Calculated properties

the transition state of the gas-phase protolysis SiHCl(NH2)2 + NH3 → SiH(NH2)3 + HCl (singlet path, step 2 of 2) was studied in ωB97X-D3(BJ), where its Si-Cl distance (bond that the reaction breaks) equals 3.46 Å, its Si-Cl Mayer bond order (bond that the reaction breaks) equals 0.06, its H-N distance (bond that the reaction breaks) equals 1.34 Å, its H-N Mayer bond order (bond that the reaction breaks) equals 0.37, its Si-N distance (bond that the reaction forms) equals 1.79 Å and its Si-N Mayer bond order (bond that the reaction forms) equals 0.96.

Within ωB97X-D3(BJ), the transition state of the gas-phase oxidative addition Ir(acac)(cod) + SiH2Cl2 → Ir(SiH2Cl)(acac)(cod)Cl (singlet path; acac: acetylacetonate, cod: 1,5-cyclooctadiene) is found to have a Si-Cl distance (breaking bond) of 2.21 Å, a Si-Cl Mayer bond order (breaking bond) of 0.82, a Ir-Si distance (forming bond) of 2.55 Å, a Ir-Si Mayer bond order (forming bond) of 0.56, a Ir-Cl distance (forming bond) of 2.46 Å and a Ir-Cl Mayer bond order (forming bond) of 0.43.

Within ωB97X-D3(BJ), the gas-phase protolysis SiHCl3 + (CH3)3CNH2 → SiHCl2NHC(CH3)3 + HCl is found to have a Si-Cl distance (reacting bond in the first reactant) of 2.03 Å, a Si-Cl Mayer bond order (reacting bond in the first reactant) of 1.22, a Hirshfeld charge on the Si in the first reactant of 0.35 e, a H-N distance (reacting bond in the second reactant) of 1.02 Å and a H-N Mayer bond order (reacting bond in the second reactant) of 0.99.

Within ωB97X-D3(BJ), the pre-reaction complex of the gas-phase oxidative addition Mo(C$_{6}$H$_{6}$)(CO)$_{2}$ + SiH$_{2}$Cl$_{2}$ → Mo(SiH$_{2}$Cl)(C$_{6}$H$_{6}$)Cl(CO)$_{2}$ (singlet) is found to have a Si-Cl distance (bond that the reaction breaks) of 2.10 Å, a Si-Cl Mayer bond order (bond that the reaction breaks) of 1.05, a Mo-Si distance (bond that the reaction forms) of 2.42 Å, a Mo-Si Mayer bond order (bond that the reaction forms) of 0.83, a Mo-Cl distance (bond that the reaction forms) of 3.73 Å and a Mo-Cl Mayer bond order (bond that the reaction forms) of 0.04.